First-principles data

cubic perovskite RbPbCl3 (Pm-3m) (at 2 GPa) was studied in DFT-PBE, where its harmonic mean of the directional hole effective masses equals 0.170 mₑ. Mo₂W₂SeTe₇ (P3m1, #156) was studied in GLLB-SC (remark: doubtful), where its harmonic mean of the directional hole effective masses equals 0.651 mₑ. SnSiO₄ (P2, #3) was studied in DFT (LDA) (remark: doubtful), where its harmonic mean of the directional hole effective masses equals 4.559 mₑ. matlockite-type BaFI (P4/nmm) (-2.25% uniaxial strain along [110]) was studied in DFT (r2SCAN) (remark: doubtful: it relaxed to a cell whose proportions differ from the given one's by over 8%), where its harmonic mean of the directional hole effective masses equals 1.007 mₑ, its strain energy per atom equals 2.084 meV atom⁻¹ and its tension-positive uniaxial stress equals -0.989 GPa. Ti₃ZrO₈ (Cmmm, #65) (biaxially strained by -2.4% in the (010) plane) was studied in DFT-PBE, where its harmonic mean of the directional hole effective masses equals 3.027 mₑ, its strain energy per atom equals 25.70 meV atom⁻¹ and its average in-plane normal stress (+ tensile, − compressive) equals -15.61 GPa. ZrSiC₂ (P6₃mc, #186) was studied in vdW-DF-cx, where its harmonic mean of the directional hole effective masses equals 0.731 mₑ. Within rev-vdW-DF2, Mo4S2SeTe5 (Pm) is found to have a harmonic mean of the directional hole effective masses of 1.406 mₑ. Ca3Zn2O5 (R-3m) was studied in DFT-PBEsol, where its harmonic mean of the directional hole effective masses equals 0.870 mₑ. An isolated sheet of BiSb₃Te₆ (isotropic in-plane strain of +1%) was studied in DFT-PBEsol (remark: doubtful), where its harmonic mean of the directional hole effective masses equals 0.425 mₑ. smithsonite (ZnCO₃) (R3̄c, #167) was studied in DFT (r2SCAN), where its harmonic mean of the directional hole effective masses equals 1.680 mₑ. Within rev-vdW-DF2, an isolated sheet of TiHf₃Se₈ (uniaxially strained in-plane by +1%, normal to a shortest lattice vector, remaining dimensions unchanged) (remark: doubtful: the gap is so narrow that the bands may be inverted) is found to have a harmonic mean of the directional hole effective masses of 0.139 mₑ. Nb₂LiKO₆ (C2, #5) (biaxially strained by +1.6% in the (001) plane) was studied in rSCAN (remark: doubtful), where its harmonic mean of the directional hole effective masses equals 1.915 mₑ. Within DFT (r2SCAN), CdGePb2O4 (I4mm) is found to have a harmonic mean of the directional hole effective masses of 2.275 mₑ. An isolated sheet of MoW₂Te₂SSe₃ (isotropic in-plane strain of -1.5%) was studied in DFT-PBEsol (remark: doubtful), where its harmonic mean of the directional hole effective masses equals 0.564 mₑ. Re₂AuNaO₈ (I4̄, #82) (6 GPa) was studied in DFT-PBE (remark: doubtful), where its harmonic mean of the directional hole effective masses equals 3.677 mₑ. Within DFT-PBE, MoW₃Se₈ (Pmm2, #25) (+2.4% uniaxial deformation along [010]) is found to have a harmonic mean of the directional hole effective masses of 0.927 mₑ. TaScSr₂O₆ (P4/mmm, #123) was studied in DFT-PBEsol (remark: doubtful), where its harmonic mean of the directional hole effective masses equals 1.504 mₑ. Within DFT (r2SCAN), BiSbSe₂Te (R3m, #160) is found to have a harmonic mean of the directional hole effective masses of 0.127 mₑ. TaP₂VO₁₀ (Amm2, #38) was studied in DFT-PBEsol, where its harmonic mean of the directional hole effective masses equals 1.288 mₑ. Within WC, Na2La2Ti3O10 (I4/mmm) (at 2 GPa) (remark: doubtful) is found to have a harmonic mean of the directional hole effective masses of 1.570 mₑ. Within DFT (r2SCAN), La₂ZnO₄ (I4/mmm, #139) is found to have a harmonic mean of the directional hole effective masses of 0.698 mₑ. TlScS₂ (P6₃/mmc, #194) (biaxially strained by +2.4% in the (101̄0) plane) was studied in PW91, where its harmonic mean of the directional hole effective masses equals 0.364 mₑ. SnGe₂SiO₈ (C2/m, #12) was studied in DFT-PBEsol, where its harmonic mean of the directional hole effective masses equals 1.358 mₑ, its VRH shear modulus G equals 132.0 GPa, its E_VRH equals 332.3 GPa, its Hill-averaged Poisson ratio equals 0.258 and its polycrystalline longitudinal elastic wave velocity v_l equals 8.199 km s⁻¹. Within DFT (r2SCAN), Al₃InN₄ (P3m1, #156) is found to have a harmonic mean of the directional hole effective masses of 0.761 mₑ. Ti₃HfO₈ (C2/m, #12) (-1.5% uniaxial deformation along [001]) was studied in DFT (r2SCAN), where its harmonic mean of the directional hole effective masses equals 2.513 mₑ, its strain energy per atom equals 1.174 meV atom⁻¹ and its tension-positive uniaxial stress equals -2.277 GPa. Within revTPSS, Cu2GaAlO4 (P-3m1) (+1% uniaxial strain along [11-20]) (remark: doubtful) is found to have a harmonic mean of the directional hole effective masses of 2.731 mₑ. SnCd₃Sc₂O₈ (Cm, #8) (+1% uniaxial deformation along [001]) was studied in revTPSS, where its harmonic mean of the directional hole effective masses equals 3.483 mₑ. Within DFT (LDA), Sr2ZrPbO6 (P4/mmm) (remark: doubtful) is found to have a harmonic mean of the directional hole effective masses of 1.374 mₑ. Ga₇PAs₆ (R3m, #160) (biaxially strained by -3.6% in the (0001) plane) was studied in PBE+D3(BJ), where its harmonic mean of the directional hole effective masses equals 0.107 mₑ. Within DFT-PBE, clinopyroxene MgGeO₃ (C2/c, #15) (keeping the MgSiO₃ lattice) is found to have a harmonic mean of the directional hole effective masses of 3.528 mₑ. Within DFT-PBEsol, Zr₃Se₂S₄ (P1̄, #2) (biaxially strained by -0.5% in the (001) plane) is found to have a harmonic mean of the directional hole effective masses of 0.666 mₑ. TaLaSn₂O₆ (Pmm2, #25) was studied in DFT-PBE, where its harmonic mean of the directional hole effective masses equals 0.681 mₑ.